Calculated properties

## monoclinic AuIn2Sn2 intermetallic (space group No. 12), (001) surface, thickness t = 19.1 Å
DFT (PBEsol) results
remark: doubtful: it includes the strain energy of another functional's geometry
surface energy: 0.43 J/m²

## tetragonal copper iron antimonide Cu3FeSb2 (space group No. 99)
MACE-MPA-0 (machine-learned potential) results
volume: 16.0 Å³ per atom

## trigonal SnSi4C3Ge2 (space group No. 156)
PET-OMAD-S (machine-learned potential) results
lowest optical phonon at the zone centre (negative if imaginary): 59.42 cm⁻¹

## A15 Nb3Ge (space group Pm-3n), Ga substituting for Ge, 25% Ga
DFT (r2SCAN) results
density of states within about 0.4 eV of the Fermi level: 1.084 states/eV per atom

## orthorhombic tungsten molybdenum carbide WMoC (space group No. 33), (010) surface, thickness t = 9.1 Å
optB88-vdW results
density of states within about 0.2 eV of the Fermi level: 0.603 states/eV per atom

## Mg3SSeTe (space group P3m1), neutral Mg vacancy (next to 1 Se and 3 Te), 54-atom cell, from the pure elements
PET-OMat-S+D3(BJ) (machine-learned potential) results
formation energy: 2.88 eV

## Ta2MoCo (space group Fm-3m), (110) surface, 8.9 Å film
DFT (PBEsol) results
remark: doubtful: it includes the strain energy of another functional's geometry
surface energy: 2.96 J/m²

## zirconium sulfide ZrS2, neutral vacant S site in a sheet, 36-atom supercell, Zr-rich conditions
DFT (PBE) results
remark: doubtful: it includes the strain energy of another functional's geometry
formation energy: 0.43 eV

## CsCl-type CsBr (space group No. 221), neutral vacant Cs site, 32 atoms per supercell
DFT (PBEsol) results
mean outward shift of the defect site's first shell of neighbours: 0.113 Å
largest shift of a host atom: 0.209 Å

## orthorhombic PtCs2Cl3F3 (space group No. 42)
DFT (PBEsol) results
formation energy: -1.75 eV per atom

## Ta2Mo2AsP3 (space group Cm)
r2SCAN+SOC results
density of states within about 0.2 eV of the Fermi level: 0.289 states/eV per atom

## 24H-CdI2 (space group P3m1), sheet, 4 layers
PBE+D3(BJ) results
electron affinity: 3.94 eV

## orthorhombic CsCNO (space group No. 62), (010) surface, thickness t = 9.6 Å
HSE06@PBE results
computed band gap: 5.61 eV

## trigonal ordered Mg0.5Zn0.5O (space group No. 156)
DFT (PBE) results
lattice constant a: 3.297 Å
lattice constant c: 10.44 Å

## trigonal ordered Sn0.5Ge0.5S2 (space group No. 164), P-for-S substitution (next to 3 Ge), substituted fraction x = 1/16
hybrid DFT (HSE06) results
computed widest gap near the Fermi level: 0.453 eV
computed gap between filled and empty levels: 0.453 eV
net spin moment of the cell: 1 μB
largest spin moment on one atom: 0.280 μB

## alpha-quartz SiO2 (space group P3221), B substituting for Si, 11.1% B
DFT (PBEsol) results
net spin moment of the cell: 1 μB
largest spin moment on one atom: 0.199 μB

## rhombohedral ordered ZnS0.5Se0.5 (space group No. 160), Bi-for-Se substitution, Bi doping level: 25%
rSCAN results
computed widest gap near the Fermi level: 0.377 eV
computed gap between filled and empty levels: 0.000 eV

## Ta2Te (space group P4/nmm)
DFT (r2SCAN) results
density of states within about 0.2 eV of the Fermi level: 0.646 states/eV per atom

## trigonal Au3AgIn intermetallic (space group No. 156)
PET-OMat-S (machine-learned potential) results
elastic constant C11: 90.54 GPa
elastic constant C12: 102.0 GPa
elastic constant C13: 69.56 GPa
elastic constant C33: 125.8 GPa
elastic constant C44: 5.35 GPa

## orthorhombic ordered InP0.25As0.5Sb0.25 (space group No. 25), neutral P antisite on the Sb site, 32-atom simulation cell, with respect to the elemental phases
r2SCAN+D3(BJ)-ATM results
remark: doubtful: it includes the strain energy of another functional's geometry
formation energy: 0.01 eV

## monoclinic lutetium niobium oxide LuNbO4 (space group No. 13)
DFT (PBE) results
density: 7.722 g/cm³
mean distance to the nearest neighbour: 1.967 Å
lattice constant a: 5.062 Å
lattice constant b: 5.391 Å
lattice constant c: 5.254 Å
β of the conventional cell: 95.44 °

## trigonal barium strontium tin oxide BaSr2Sn3O9 (space group No. 164)
MACE-MPA-0 (machine-learned potential) results
remark: doubtful: the cell and its end members may not have kept one structure
energy of mixing from BaSnO3 and SrSnO3 in the Pm-3m structure: 0.791 meV/atom

## AlGa2Se2S, sheet
DFT (PBE) results
electron affinity: 3.77 eV

## trigonal AgCuZn3 intermetallic (space group No. 156)
DFT (PBE) results
remark: without LO-TO splitting
highest zone-center phonon: 219 cm⁻¹

## cubic calcium magnesium fluoride Ca3MgF8 (space group No. 221)
DFT (r2SCAN) results
density: 3.260 g/cm³
mean distance to the nearest neighbour: 2.248 Å
lattice constant a: 5.325 Å
mean distance from Ca to its 8 nearest neighbours: 2.337 Å
mean distance from Mg to its 8 nearest neighbours: 2.218 Å

## Sc2GaAlN4 (space group I-4), neutral Ga vacancy, 32-atom cell, from the pure elements
DFT (PBE) results
remark: doubtful: it includes the strain energy of another functional's geometry
formation energy: 7.31 eV

## tetragonal Co2PdNi2 intermetallic (space group No. 107), (110) surface, thickness t = 7.1 Å
DFT (LDA) results
mean distance to the nearest neighbour: 2.364 Å
distance between the film's outermost nuclei: 5.734 Å
shortest distance between two atoms: 2.305 Å

## beta-TiCl3
r2SCAN+rVV10 results
remark: doubtful: the k-mesh, or the interpolation on it, may be too coarse
spin polarisation near the Fermi level: 34.40 %
largest spin moment on one atom: 0.146 μB

## TiNb (space group Cmmm), (100) surface, 8.2 Å film
DFT (PBE) results
surface energy: 1.90 J/m²

## monoclinic hafnium zirconium titanium nitride HfZrTi4N6 (space group No. 12), neutral Hf antisite on the Ti site (site 1 of 2), 24 atoms per supercell
DFT (r2SCAN) results
density of states within about 0.4 eV of the Fermi level: 0.366 states/eV per atom

## monoclinic GaInNSb (space group No. 8), nanosheet, 1 monolayer
r2SCAN+rVV10+SOC results
remark: doubtful
work function: 4.63 eV

## orthorhombic ordered Cd0.2Zn0.8S0.2Se0.8 (space group No. 44)
RPBE results
computed smallest direct gap: 1.452 eV